Calculated properties

Ag1 Mg1 Sc1 Sn1 in Pmmm, No. 47 by r2SCAN -> ΔHf -0.40 eV atom⁻¹
Au1 Ca5 Rh2 in I4/mcm, No. 140 by r2SCAN -> ΔHf -0.49 eV atom⁻¹
Cl2 Cu1 O12 Te4 Zn4 in P-1, No. 2 by r2SCAN+U -> ΔHf -1.35 eV atom⁻¹
H2 Se1 in Pbcm, No. 57 by r2SCAN+rVV10 -> ΔHf -0.01 eV atom⁻¹